First-principles data

Q: What does harmonic transition-state theory on rev-vdW-DF2 give for the reaction Rh(hfac)(CO)2* → Rh(hfac)(CO)* + CO* on Rh(211) precovered with 5.6 NH per nm² (1.78 nm² cell, hfac: hexafluoroacetylacetonate) (remark: this method missed its lab check on clean surfaces' barriers; may be too fast, as any rise to the separated fragments isn't counted)?
A: The log10 of the forward rate constant in s⁻¹ at 200 °C is 12.3, the log10 of the forward rate constant in s⁻¹ at 300 °C is 12.6, the log10 of the forward rate constant in s⁻¹ at 400 °C is 12.8 and the log10(reaction probability per collision from the gas) at 300 °C, site blocking by the layer ignored is 0.0.